* TaGeH (space group P-6m2), (11-22) surface: r2SCAN surface energy γ 1.83 J/m^2
* niobium tungsten selenide NbWSe4 (space group No. 59), (010) facet: r2SCAN+rVV10 surface energy γ 0.21 J/m^2
* wolframite-type InNbO4, gap: HSE06, wavelength: 589, thickness: 500: an independent-particle absorption spectrum (r2SCAN, shifted to HSE06's gap) calculated absorption onset offset E_onset − Eg 0.20 eV, n at 589 nm 2.18, optical birefringence at 589 nm 0.092
* Ti3Ta2C4 (space group P-3m1): r2SCAN ρ(300 K) 18.4 uOhm cm